Simulation summary

HISS run on hexagonal GaN, substitutional iron impurity at the gallium site next to a substitutional boron impurity at the gallium site, spin magnetic moments of 5 and 4 μB in charge states 0 and -1, respectively finished: mass-weighted structural difference ΔQ = (Σ m_i ΔR_i²)^½ between charge states 0 and -1 = 1.02 amu^½ Å, peak atomic displacement for the 0/-1 charge-state pair = 0.09 Å
DFT-r2SCAN run on Si-I, nickel interstitial next to substitutional tin, spin magnetic moments of 1 and 0 μB in charge states +1 and 0, respectively (remark: the pair isn't bound at some charges; one charge would lose its carrier to a band; depends on the cell's size) finished: mass-weighted structural difference ΔQ = (Σ m_i ΔR_i²)^½ between charge states +1 and 0 = 1.52 amu^½ Å, peak atomic displacement for the +1/0 charge-state pair = 0.17 Å
DFT-HSE06 run on wurtzite ZnO, substitutional rhenium impurity at the zinc site, spin magnetic moments of 2 and 3 μB in charge states +3 and +2, respectively finished: mass-weighted structural difference ΔQ = (Σ m_i ΔR_i²)^½ between charge states +3 and +2 = 4.12 amu^½ Å, peak atomic displacement for the +3/+2 charge-state pair = 0.24 Å
DD-r2SCAN run on alpha-Al₂O₃ in R3̄c, substitutional copper impurity at the aluminum site, spin magnetic moments of 1 and 2 μB in charge states +1 and 0, respectively finished: mass-weighted structural difference ΔQ = (Σ m_i ΔR_i²)^½ between charge states +1 and 0 = 1.84 amu^½ Å, peak atomic displacement for the +1/0 charge-state pair = 0.16 Å
DFT-HSE06 run on bixbyite In2O3 in Ia-3, Ca on In's site, on the In site with 6 O neighbours at a mean 2.18 Å, net spin 1 μB at charge 0 and 0 μB at charge -1 (remark: the same atoms are lower as another defect) finished: mass-weighted structural difference ΔQ = (Σ m_i ΔR_i²)^½ between charge states 0 and -1 = 3.14 amu^½ Å, peak atomic displacement for the 0/-1 charge-state pair = 0.23 Å
DFT-HSE06 run on zinc blende InP, substitutional arsenic impurity at the indium site, spin magnetic moments of 0 and 1 μB in charge states +2 and +1, respectively finished: mass-weighted structural difference ΔQ = (Σ m_i ΔR_i²)^½ between charge states +2 and +1 = 1.86 amu^½ Å, peak atomic displacement for the +2/+1 charge-state pair = 0.10 Å
DD-r2SCAN run on tetragonal SrTiO3 in I4/mcm, Cu on Ti's site, net spin 1 μB at charge 0 and 2 μB at charge -1, in a metastable form at charge 0 (remark: may be a broken-symmetry spin state; depends on the cell's size; may include a distortion of the host itself) finished: mass-weighted structural difference ΔQ = (Σ m_i ΔR_i²)^½ between charge states 0 and -1 = 2.61 amu^½ Å, peak atomic displacement for the 0/-1 charge-state pair = 0.16 Å
DFT-r2SCAN run on cubic Y2O3 in Ia-3, Sn on Y's site, on the Y site with 6 O neighbours at a mean 2.28 Å, net spin 0 μB at charge +1 and 1 μB at charge 0 (remark: one charge is never the lowest (negative U)) finished: mass-weighted structural difference ΔQ = (Σ m_i ΔR_i²)^½ between charge states +1 and 0 = 1.94 amu^½ Å, peak atomic displacement for the +1/0 charge-state pair = 0.17 Å
DFT-HSE06 run on H interstitial near where Al₂SiO₅ meets the (0001) face of GaN, 2.8 Å into amorphous Al₂SiO₅ from interface 2, N face (0001̄) of GaN against Al₂SiO₅, bonded to 1 O at charge +1 and to 1 Al at charge -1 (remark: one site in one model; a metastable level; not converged with the cell's size; this method missed its lab check; includes rebonding) finished: mass-weighted atomic displacement on charge capture or emission, ΔQ (0/-1) = 13.9 amu^½ Å
HISS run on α-quartz GeO₂, germanium vacancy defect, spin magnetic moments of 1 and 0 μB in charge states -3 and -4, respectively (remark: one charge is never the lowest (negative U); an unsure charge correction) finished: mass-weighted structural difference ΔQ = (Σ m_i ΔR_i²)^½ between charge states -3 and -4 = 10.25 amu^½ Å, peak atomic displacement for the -3/-4 charge-state pair = 0.81 Å
DD-r2SCAN run on m-ZrO₂, oxygen self-interstitial, spin magnetic moments of 0 and 1 μB in charge states 0 and -1, respectively (remark: one charge is never the lowest (negative U)) finished: mass-weighted structural difference ΔQ = (Σ m_i ΔR_i²)^½ between charge states 0 and -1 = 5.75 amu^½ Å, peak atomic displacement for the 0/-1 charge-state pair = 1.01 Å
HISS run on wurtzite AlN, substitutional chlorine impurity at the nitrogen site, spin magnetic moments of 0 and 1 μB in charge states +2 and +1, respectively finished: mass-weighted structural difference ΔQ = (Σ m_i ΔR_i²)^½ between charge states +2 and +1 = 1.88 amu^½ Å, peak atomic displacement for the +2/+1 charge-state pair = 0.24 Å